Computed values

The Hf_Al-Sc_Al complex in w-aluminium nitride (charge 0, spin 1/2, about C1 symmetry, nucleus: Sc with 4 N at 2.05 to 2.11 Å, part of the defect and with the most spin) was studied in HSE06 hybrid DFT (remark: transition-metal guests' couplings missed their lab check; the orbital term is left out, and may be large), where its A(⁴⁵Sc) principal value of smallest magnitude equals -0.20 MHz, its principal ⁴⁵Sc hyperfine coupling constant (second largest in magnitude) equals -15.4 MHz, its principal ⁴⁵Sc hyperfine coupling constant (largest in magnitude) equals 85.2 MHz and its core contribution to the ⁴⁵Sc Fermi contact term equals -36.5 MHz.